With HSE06, we obtain for the (001) surface of Ba2NiN2 [I4/mmm] (12.6 Å film) an electron affinity of 0.93 eV.
Calculations on a neutral Ti vacancy (site 3 of 5) in Ti5NbC2N4 [P3m1, trigonal] (48-atom supercell) with r²SCAN yield an average outward breathing displacement of the defect's nearest neighbours of 0.076 Å and a largest displacement magnitude among host-lattice atoms of 0.146 Å.
Calculations on Cd4O2SeS [I-4, tetragonal] with r²SCAN yield a bulk modulus K of 78 GPa.
With HSE06, we obtain for a neutral La vacancy (7-fold site) in La3InSn3 intermetallic [P-1, triclinic] (28-atom supercell) an electronic DOS in a window of about ±0.4 eV centered on the Fermi energy of 0.487 states/eV per atom.
Calculations on Cd substituting for Sn in ScAgSn [P63mc] (1 in 12) with BEEF-vdW (remark: doubtful: it includes the strain energy of another functional's geometry) yield an energy of substitution of 1.10 eV.
With PBEsol, we obtain for the calcium scandium copper selenide CaScCuSe3 [P2_1/m, monoclinic] a calculated electronic band gap of 0.28 eV.
Calculations on the (11-20) face of RuIr3 intermetallic [R-3m, rhombohedral] (4.0 Å slab) with LDA yield an electronic DOS in a window of about ±0.2 eV centered on the Fermi energy of 1.183 states/eV per atom.
Calculations on the (010) surface of Pb3S2Se [Immm] (12.0 Å film) with HSE06 yield an ionization potential of 4.79 eV.
Calculations on TlO3Br [R3m, rhombohedral] with r²SCAN yield an average electron effective mass of 0.68 mₑ.
Calculations on a neutral Zn vacancy (site 4 of 8) in Zn2SeTe [P3m1] (48-atom cell) with r²SCAN yield an average outward breathing displacement of the defect's nearest neighbours of 0.021 Å and a largest displacement magnitude among host-lattice atoms of 0.159 Å.
Calculations on NbNiCuAl intermetallic [F-43m, cubic] with PBEsol yield a bulk modulus K of 184 GPa.
Calculations on Mg replacing Au in NbAu2 intermetallic [P6/mmm, hexagonal] (substituted fraction x = 1/18) with HISS yield an electronic DOS in a window of about ±0.4 eV centered on the Fermi energy of 0.267 states/eV per atom.
Calculations on BaSI (010) [C2/m, monoclinic] (6.4 Å slab) with HSE06 yield an average nearest-neighbor distance ⟨dNN⟩ of 2.858 Å, a z_max − z_min of the slab's atomic positions of 4.264 Å and a shortest nearest-neighbor distance of 2.099 Å.
With MS0, we obtain for the scandium magnesium oxide Sc3MgO [Pm-3m, cubic] a volume per atom of 18.2 Å3/atom.
Calculations on MgLaSn [I4/mmm] with SOGGA yield an electronic DOS in a window of about ±0.2 eV centered on the Fermi energy of 0.530 states/eV per atom.
With r²SCAN, we obtain for In3Ga3P2Sb2As2 [C2, monoclinic] a heat of formation of -0.31 eV per atom.
Calculations on the titanium thallium tin carbide Ti6TlSnC2 [Fm-3m, cubic] with PBEsol yield an electronic DOS in a window of about ±0.4 eV centered on the Fermi energy of 0.871 states/eV per atom, a Voigt–Reuss–Hill shear modulus of 81.93 GPa, a Young's modulus E in the Hill approximation of 210.2 GPa, a highest zone-center phonon frequency of the computed cell of 647.1 cm⁻¹, an excess enthalpy over a mechanical mixture of Pm-3m Ti3SnC and Pm-3m Ti3TlC of -9.685 meV atom⁻¹ and a Voigt-Reuss-Hill Poisson ratio ν_VRH of 0.283.
Calculations on Sc replacing Cd in ilmenite cadmium metastannate (substituted fraction x = 1/8) with r²SCAN yield a calculated largest Eg near the Fermi energy of 1.879 eV and a calculated HOMO-LUMO energy gap ΔEHL of 0.000 eV. In experiments on undoped CdSnO3 (ilmenite, R-3), the band gap is 3.07 eV.
Calculations on Ta8Zn intermetallic [I4/mmm, tetragonal] with r²SCAN yield a volume per atom of 17.6 Å3/atom.
With HISS, we obtain for the (101) face of niobium chromium silicide Nb4CrSi3 [I4/mcm, tetragonal] (10.9 Å slab) an electronic DOS in a window of about ±0.2 eV centered on the Fermi energy of 0.321 states/eV per atom.
Calculations on a nanosheet of tantalum molybdenum selenide TaMoSe4 [Pm, monoclinic] (1L) with optPBE-vdW yield an electronic DOS in a window of about ±0.2 eV centered on the Fermi energy of 0.583 states/eV per atom.
Calculations on TaTi4Nb4 intermetallic [Fmm2, orthorhombic] with r2SCAN+D3(BJ) yield an electronic DOS in a window of about ±0.4 eV centered on the Fermi energy of 1.472 states/eV per atom and an excess enthalpy over a mechanical mixture of Fmmm Ta5Nb4 and Fmmm Ti5Nb4 of 12.98 meV atom⁻¹.
Calculations on the (11-20) face of tantalum tungsten nitride TaW3N4 [P-6m2, hexagonal] (7.2 Å slab) with vdW-DF3-opt2 yield a work function φ of 4.73 eV.
Calculations on Ga5AlN3Sb3 (010) [Cm, monoclinic] (5.6 Å slab) with TASK yield a calculated electronic band gap of 1.42 eV.
Calculations on Li2TeF6 [P-31m, trigonal] with PET-MAD-S 1.6 (machine-learned potential) yield a Voigt–Reuss–Hill shear modulus of 34.91 GPa, a Young's modulus E in the Hill approximation of 87.37 GPa, an elastic constant C11 of 96.18 GPa, an elastic constant C12 of 32.91 GPa, an elastic constant C13 of 42.72 GPa and an elastic constant C33 of 98.90 GPa.
With r2SCAN+D3(BJ), we obtain for the niobium bismuth sulfide Nb9Bi2S16 [Cm, monoclinic] (middle impurity pair) an electronic DOS in a window of about ±0.4 eV centered on the Fermi energy of 0.498 states/eV per atom and a pair interaction energy E_int (negative values indicate attraction) of 0.132 eV.
With MACE-MPA-0 (machine-learned potential), we obtain for WRu5Al4 intermetallic [P4/mmm, tetragonal] a volume per atom of 13.9 Å3/atom.
Calculations on the (100) face of praseodymium rhodium silicide PrRh2Si2 [I4/mmm, tetragonal] (6.1 Å slab) with PBEsol+U+SOC yield a magnetization M of 0.43 μB/atom.
Calculations on CaPd4Sn2 intermetallic [I4/mcm, tetragonal] with GAM yield an electronic DOS in a window of about ±0.4 eV centered on the Fermi energy of 0.398 states/eV per atom.
Calculations on the neutral O interstitial in V3Cr5 intermetallic [P4/mmm, tetragonal] (32-atom supercell) with r²SCAN yield a largest displacement magnitude among host-lattice atoms of 0.302 Å.
With r2SCAN+rVV10, we obtain for the magnesium nickel arsenide MgNi4As2 [P4_2/mnm, tetragonal] an electronic DOS in a window of about ±0.4 eV centered on the Fermi energy of 0.584 states/eV per atom.
Calculations on Ta substituting for U in Ba3UAgS6 [R-3c] (1 in 4) with r²SCAN yield a calculated HOMO-LUMO energy gap ΔEHL of 1.369 eV.